Computed values

compound & space group & case & functional & remark & result \\
\hline
Ti$_8$N$_5$ & P-4m2 & - & DFT-r2SCAN & - & density of states within about 0.4 eV of the Fermi level 0.550 states/eV per atom \\
Hf$_2$SnSiO$_8$ & Imm2 & - & DFT-PBE & - & mean distance from Hf to its 4 nearest neighbours 2.078 Å \\
AlGaAsSb & R3m & neutral point defect $\mathrm{Vac_{Al}}$, 28-atom host supercell, chemical potentials taken from the elemental phases & DFT-PBE & doubtful: it includes the strain energy of another functional's geometry & formation energy 1.9 eV \\
MoWSe$_2$Te$_2$ & P3m1 & - & rVV10 & - & calculated widest gap near the Fermi level 0.344 eV; calculated gap between filled and empty levels 0.344 eV \\
SnSSe & Cm & sheet, 2 layers & r2SCAN+D3(BJ) & - & hole mass (harmonic mean over directions) 0.372 m_e \\
TiNbO4 & I-4m2 & (100) surface, 7.8 Å film & DFT-PBE & - & work function 3.8 eV \\
GeSiO$_4$(100) slab & Cmmm & 6.1 Å thick film & DFT-PBEsol & - & electron affinity 5.0 eV \\
Si$_4$Ge$_3$C & P-43m & - & DFT-r2SCAN & doubtful: it includes the strain energy of another functional's geometry & formation energy 0.2 eV/atom \\
Ga2SeS & P63mc & sheet, 2 layers & r2SCAN+D3(BJ) & - & mean distance to the nearest neighbour 2.393 Å; height between the outermost atoms 12.60 Å; mean spacing of the layers 7.934 Å \\
Li5Al4 & P-3m1 & (11-20) surface, 4.5 Å film & DFT-PBE & - & work function 3.0 eV \\
LuTaO$_4$ (lutetium tantalate) & P2/c & - & DFT-PBEsol & - & calculated widest gap near the Fermi level 4.169 eV; calculated gap between filled and empty levels 4.169 eV \\
Au$_2$Y$_3$(100) slab & P4/mbm & 8.0 Å thick film & DFT-PBEsol & - & work function 3.5 eV \\
Ge2SiC & P3m1 & (11-20) surface, 8.8 Å film & DFT-PBEsol & - & surface energy 0.4 J/m2 \\
Zn$_2$SeS(100) slab & Pmn2$_1$ & 3.9 Å thick film & DFT-PBE & - & electron affinity 2.7 eV \\
NbTaLi$_2$O$_6$ & R-3 & - & DFT-PBE & - & hole mass (harmonic mean over directions) 1.838 m_e; shear modulus (Hill average) 98.52 GPa; Young's modulus (Hill average) 240.4 GPa; elastic constant C11 264.5 GPa; elastic constant C12 50.43 GPa \\
Ge$_3$Si$_3$N$_8$ & P31c & neutral point defect $\mathrm{Vac_{N}}$ (next to 3 Si), simulation box of 28 atoms & DFT-r2SCAN & - & largest spin moment on one atom 0.110 μB \\
rock-salt ScN & Fm-3m & (110) surface, 4.7 Å film & RPBE & - & density of states within about 0.2 eV of the Fermi level 0.260 states/eV per atom \\
Mg & Fm-3m & (001) surface, 15.8 Å film & DFT-PBE & - & mean distance to the nearest neighbour 3.169 Å; distance between the film's outermost nuclei 13.35 Å; shortest distance between two atoms 3.166 Å \\
211 MAX phase vanadium aluminum carbide(11-20) slab & - & 5.8 Å thick film & DFT-r2SCAN & doubtful: it includes the strain energy of another functional's geometry & surface energy 2.9 J/m2 \\
MoSeTe & P-3m1 & neutral Te-on-Se antisite, under +1.2% of biaxial strain in the (0001) plane (on the ordered crystal's own axes), 24-atom cell, from the pure elements & PET-OMat-S (machine-learned potential) & doubtful: it includes the strain energy of another functional's geometry & formation energy 0.5 eV \\
Ta2O5 & Pmmn & N substituting for O (site 2 of 3), 10% N & DFT-PBEsol & - & net spin moment of the cell 1 μB; largest spin moment on one atom 0.601 μB \\
Al$_2$InScO$_6$ & R3 & neutral point defect $\mathrm{In_{Al}}$ (site 1 of 2), 40-atom host supercell, chemical potentials taken from the elemental phases & AM05 & doubtful: it includes the strain energy of another functional's geometry & formation energy 4.2 eV \\
AlB2N3 & Cmc21 & - & DFT-r2SCAN & doubtful: it includes the strain energy of another functional's geometry & energy of mixing from AlN and BN in the P63mc structure 168.4 meV/atom \\
MoWS$_4$ & Cm & - & PET-OMat-S+D3(BJ) (machine-learned potential) & - & volume 18 Å³/atom \\